First-principles data

Compound & Space group & Method & Remark & Mean density of states in a window of roughly ±0.2 eV centred on E$_{F}$ [states/eV per atom] & Fermi-surface average of v$_{F}$ [10⁵ m/s] \\
\hline
LaV$_{2}$ & #191 & r2SCAN & not the ground state; doubtful & 1.723 & 2.556 \\